Calculated properties

formula  symmetry  case  functional  remark  result
amorphous In-Zn oxide (In:Zn = 1:3)  -  Zn atom (neighbours O at 1.90, 1.97 and 1.99 Å; H at 1.70 Å; nearest metal Zn at 2.85 Å; 1.7 Å from the defect) at interstitial H (charge 0; as H on metal; nearest metals Zn at 1.6 Å, Zn at 1.7 Å, Zn at 2.8 Å, In at 2.9 Å and Zn at 3.4 Å)  HSE06 on r²SCAN geometries  a learned potential made the glass; the structure isn't a minimum in HSE06; the isotropic part lacks core polarization; this form is never the stable one in HSE06  ⁶⁷Zn isotropic hyperfine parameter A_iso -23.1 MHz; ⁶⁷Zn hyperfine principal value (smallest in magnitude) -11.1 MHz; ⁶⁷Zn hyperfine principal value (intermediate in magnitude) -25.4 MHz; largest-magnitude ⁶⁷Zn A-tensor principal component -32.7 MHz
Si2N2O (disilicon dinitride oxide)  Cmc21  nitrogen on the oxygen site neighboring the oxygen vacancy (N_O–V_O), charge +2, spin 1/2, about Cs symmetry, nucleus: Si with 1 O at 1.62 Å and 3 N at 1.72 to 1.73 Å, 3.22 Å from the atom with the most spin, mean of 2 alike  PBEsol on HSE06 geometries  the isotropic part lacks core polarization  Si-29 contact hyperfine constant 2.56 MHz; axial component b of the ²⁹Si hyperfine tensor (A∥ = a + 2b) -0.28 MHz
single gas-phase pair of neutral Kr and In atoms  -  lowest electronic state found, head-on collision, by centre-of-mass energy  scalar-relativistic CCSD(T)  not checked against measurements  r_min(E = 1000 eV) 0.677 Å; r_min(E = 3000 eV) 0.4761 Å
clean (111) surface of copper  -  Mo atom (bonded to 5 Cl, and to 3 Cu of the surface) of intact adsorbed MoCl5, coverage 1.14 per nm²  PBEsol ΔSCF on r²SCAN+rVV10 geometries  not checked against measurements; about the mean of a spin-split line; may include a change of magnetic state; less sure for a transition metal in a compound  Mo 3d5/2 binding energy plus the adsorbate-free surface's work function minus the 3d5/2 binding energy of Mo bonded to 6 C in gaseous molybdenum hexacarbonyl -1.46 eV
an isolated pair of neutral As and La atoms  -  lowest electronic state found, relative to the separate atoms  scalar-relativistic ωB97M-V  not checked against measurements  pair interaction energy at an interatomic distance of 0.3 Å 10814.6 eV; pair interaction energy at an interatomic distance of 0.35 Å 7342.0 eV; pair interaction energy at an interatomic distance of 0.4 Å 5049.0 eV; pair interaction energy at an interatomic distance of 0.45 Å 3553.4 eV; pair interaction energy at an interatomic distance of 0.5 Å 2590.4 eV; pair interaction energy at an interatomic distance of 0.6 Å 1475.4 eV
the reaction TiCl4* + AlCl3* → AlCl4* + TiCl3* on Al-terminated γ-TiAl(110)  -  -  harmonic transition-state theory on optB88-vdW//rev-vdW-DF2  the same calculation in rev-vdW-DF2 missed its lab check on barriers; close to its periodic image, so may depend on the cell's size  log10 of the forward rate coefficient in s⁻¹ per surface site at 200 °C, for unit coverages of the reactants 2.5; log10 of the forward rate coefficient in s⁻¹ per surface site at 300 °C, for unit coverages of the reactants 4.2; log10 of the forward rate coefficient in s⁻¹ per surface site at 400 °C, for unit coverages of the reactants 5.5; log10(k_rev/s⁻¹) at 300 °C, per site at unit coverages 10.2
isolated Na atom on defective free-standing ML 1H-WS2 (one V_S, upper S sublayer)  -  -  RPBE on r²SCAN+rVV10 geometries  not checked against measurements  E_a for penetration of the sheet from above, from the landing site 8.76 eV; crossing barrier from the lower face to the upper face, with the landed adatom as initial state 8.36 eV
P42/nmc tetragonal HfO2:(Ta,N), Ta on 3.12% of cation sites, N on 1.56% of anion sites  -  stress-free, one quasi-random Hf31TaO63N cell  DFT (LDA)  the same calculation in r2SCAN+rVV10 missed its lab check; the cell is held, and may deform if free; functionals disagree widely  mean static relative permittivity at constant strain 58.0; lowest principal low-frequency permittivity at constant strain, electronic plus ionic 18.6; intermediate principal value of the clamped static dielectric tensor 77.0; maximum principal static dielectric constant, strain-clamped 78.4
InF3(01-12) facet  -  reaction In(acac)2* + F* → In vacancy + InF(acac)2(g) at a top In atom (originally bonded to 6 F), 1.17 nm² cell  RPBE//r²SCAN+rVV10  not checked against measurements; a state may be metastable; crowded by its periodic images  energy change on desorption of the etch product 1.05 eV
hydrogen interstitial close to the amorphous Al2O3/amorphous InGa3Zn2O8 interface  -  0.6 Å into the amorphous InGa3Zn2O8 from interface 1, bonded to 1 O at charge +1, bonded to 1 Ga + 1 Zn at charge -1  DFT-r2SCAN  one site in one model; one charge is only metastable; its depth differs with its charge; the same calculation in HSE06 missed its lab check  (+1/-1) charge transition level above the a-InGa3Zn2O8 VBM 2.91 eV
CrB-type YSi  Cmcm  r2SCAN structure, axes c < a < b  DFT-r2SCAN  -  ballistic conductance per unit area across the (111) plane 0.518 ×10¹⁵ S/m²
gas-phase reaction TeH(NHtBu) → Te + tBuNH2  -  -  PBE0-D3(BJ)  not checked against measurements; the products need a change of spin  one-step enthalpic barrier at 298 K 135.8 kJ/mol; activation entropy ΔS‡ at T = 298 K and p = 1 bar for a single step -2 J/(mol K)
the gas-phase dissociation FeOF2⁺ → FeF2⁺ + O  -  -  ωB97M-V//ωB97X-D3(BJ)  not checked against measurements; the double hybrid and the other functionals disagree; a ground state's spin is unsure; spin-contaminated  D(0 K) 1.10 eV
RuCl4* + SiH3* → RuCl3* + SiH3Cl* on Ru(0001)  -  -  optB88-vdW//rev-vdW-DF2  the same calculation in rev-vdW-DF2 missed its lab check; only an estimate, as no saddle converged; a reactant or product has no intact minimum; further bonds break past the saddle  ΔE‡ from the separately adsorbed reactants 1.28 eV
the reaction Sc(MeCp)3(g) + 3 Al(C2H5)3(g) → Al3Sc(s) + 3 cyclo[C(CH2)CHCHCHCH](g) + 9 C2H4(g) + 6 H2(g)  -  -  ωB97M(2) with measured sublimation enthalpies and rev-vdW-DF2's formation energy of the solid  the same calculation in ωB97M-V missed its lab check  heat of reaction at 298 K (ΔH) 12.99 eV
LaCl3 bulk phase  P63/m  etch reaction LaCl3(s) + 2 CO(g) → LaCl3(CO)2(g)  ωB97M-V//r²SCAN+rVV10  only r2SCAN+rVV10 has a lab check's verdict  energy of the overall reaction per atom removed 2.90 eV
ordered In0.125Al0.875N  Cm  gold replacing aluminum (Au_Al), an ordered alloy, on the 4b site with 4 N neighbours at a mean 1.90 Å  DD-RSH-CAM  -  nearest-neighbor Au-N distance (charge state +2) 2.00 Å; Au displacement from the ideal lattice site, charge state +2 0.07 Å; nearest-neighbor Au-N distance (charge state +1) 2.13 Å; Au displacement from the ideal lattice site, charge state +1 0.06 Å; nearest-neighbor Au-N distance (charge state 0) 2.08 Å; Au displacement from the ideal lattice site, charge state 0 0.25 Å
ZnInGaO4 (indium gallium zinc oxide)  R3m  silver replacing zinc (Ag_Zn)  DFT-HSE06  -  nearest-neighbor Ag-O distance (charge state -1) 2.15 Å; Ag displacement from the ideal lattice site, charge state -1 0.22 Å
diamond cubic Si  Fd-3m  interstitial Mo, charge +1, spin 1/2, about C3v symmetry, nucleus: Mo with 10 Si at 2.43 to 2.80 Å, part of the defect and with the most spin  DFT-HSE06  transition-metal guests' couplings missed their lab check; sensitive to the k-mesh; rough, as it's sensitive to the k-mesh; the orbital term is left out, and may be large  isotropic ⁹⁵Mo hyperfine coupling a 37.7 MHz; axial ⁹⁵Mo hyperfine coupling b (A∥ = a + 2b) -10.9 MHz
thermal ALD of Rh on Rh(211) from Rh(C2H4)2Cp, then H2  -  doses: 10 Pa for 2 s then 100 Pa for 10 s, with 5 s purges  a mean-field microkinetic model on optB88-vdW//rev-vdW-DF2 (worse than guessing on published processes)  this model missed its lab check; every site acts as a step edge in the model; the precursor already loosens a ligand as it lands; the model has no sink for the precursor's carbon, so any that stays limits growth; no growth of Rh; that may be false, as this functional puts deposition too far uphill  net Rh GPC at 200 °C 0.00 atoms/nm²
the gas-phase dissociation Zr(OEt)2⁻ → Zr(OEt)⁻ + OEt  -  -  ωB97M-V//ωB97X-D3(BJ)  not checked against measurements; a structure keeps a stray imaginary mode  D(0 K) 5.12 eV
bcc niobium Σ17(334)[1-10] symmetrical tilt grain boundary  -  -  DFT-r2SCAN  not checked against measurements  W_sep 3.94 J/m2
wurtzite Al0.67Sc0.33N(0001) thin-film capacitor with its top and bottom Rh(110) electrodes shorted together  -  8 cation planes thick, ordered alloy with zigzag chains of the rarer cation, fcc Rh strained to fit the film, abrupt single-domain model, at the interface that the polarization points toward  r²SCAN+rVV10  not checked against measurements; the electrode is strained by up to 5.0%  areal density of N(film)–Rh(electrode) contacts 7.2 per nm²; min. contact length (film N to electrode Rh) 2.28 Å; avg. contact length, film N to electrode Rh 2.38 Å; areal density of Al(film)–Rh(electrode) contacts 22.9 per nm²; min. contact length (film Al to electrode Rh) 2.41 Å; avg. contact length, film Al to electrode Rh 2.76 Å
first intermediate in the aqueous cleavage of the Si-N bond of SiF3-NHSiH3 (a cluster model of silicon nitride) by HF with HCl  -  3 further explicit waters, etchant at 1 mol/L, its parts already together, associative path; at this point: adduct  B3LYP-D4/C-PCM  -  Si-N bond distance (bond to the leaving group) 1.744 Å
Al (aluminum)  -  vacancy-assisted diffusion of substitutional palladium on aluminum sites, path: the lowest for long-range travel  DFT-PBEsol  -  activation energy for migration 0.93 eV
the product complex of the gas-phase ligand exchange Co(CH2CHCH2)(CO)3 + Si2H6 → CoH(CO)3 + CH2CHCH2SiH2SiH3  -  singlet  PBE0-D3(BJ)//ωB97X-D3(BJ)  not checked against measurements  enthalpy change from the free reactants at 298 K -24.3 kJ/mol
ZnO (space group P63mc) with 2.08% Mo occupancy of the Zn sites (8.8×10²⁰ Mo atoms per cm³)  -  periodic array of neutral dopants, at the undoped r2SCAN lattice, no spin-orbit coupling  LAK on r²SCAN geometries  not checked against measurements  Mo character at the bottom of the conduction band 1.3 %; conduction band edge spin splitting (minority minus majority) 0.021 eV
single Bi atom on free-standing ML 1H-MoSe2 with a pair of nearest-neighbour vacant Se columns  -  where it lands, in a periodic sheet of 77 atoms  HSE06+rVV10 on r²SCAN+rVV10 geometries  -  E_HOMO − E_vac (atom side) -5.53 eV; E_LUMO vs. vacuum level on the side with the atom -4.76 eV
the gas-phase reaction Ta((CH3)3CN)(N(CH3)2)3 → Ta((CH3)3CN)(N(CH3)2)2 + N(CH3)2  -  -  r²SCAN+rVV10//PBE0-D3(BJ)  not checked against measurements  ΔH_r(T = 298 K) 360.7 kJ/mol
the product complex of the gas-phase ligand exchange TiF4 + AlI3 → TiF3I + AlFI2  -  singlet  PBE0-D3(BJ)//ωB97X-D3(BJ)  not checked against measurements  enthalpy change from the free reactants at 298 K -88.1 kJ/mol
amorphous HfO2 with 6.7 OH per nm²  -  reaction C4H12NOSi* + H* → C4H13NOSi at a full inhibitor layer of bis(dimethylamino)dimethylsilane (bound by SiMe2(NMe2)2 + H* → SiC4H12N* + C2H7N; 1.7 per nm²), 1.19 nm² cell  transition-state theory on r²SCAN+rVV10  this method missed its lab check on layers' densities and losses; one patch of a glass that a learned potential made  log10 of the net turnover frequency in s⁻¹ at 150 °C, neglecting competing reactions -11.4; log10 of the net turnover frequency in s⁻¹ at 250 °C, neglecting competing reactions -5.6; log10 of the net turnover frequency in s⁻¹ at 350 °C, neglecting competing reactions -1.7; log10 of the net turnover frequency in s⁻¹ at 450 °C, neglecting competing reactions 1.2
bare TiN(100) slab  -  reaction WF6 → WF5* + F* at a full inhibitor layer of butanethiol (bound by BuSH → C4H9S* + ½ H2; 5.6 per nm²), 1.78 nm² cell  r²SCAN+rVV10  an unconfirmed saddle; other bonds change too; the inhibitors move aside, over an unknown barrier; the reference layer relaxed to a lower form  q_Bader of the reacting Ti atom at the transition state 1.99 e; q_Bader of the reacting N atom at the transition state -1.75 e; q_Bader of the reacting W atom at the transition state 2.83 e; q_Bader of the reacting F atom at the transition state -0.70 e